Simulation summary

| formula | symmetry | system | functional | remark | formation energy [eV] |
|---|---|---|---|---|---|
| monoclinic In7P2Sb5 | Cm | neutral phosphorus vacancy (site 2 of 2), 42-atom supercell, elemental reference states | MS1 | doubtful: it includes the strain energy of another functional's geometry | 2.0 |
| CaPt3B | P-31m | neutral B interstitial, 30-atom cell, from the pure elements | DFT (PBEsol) | - | 0.3 |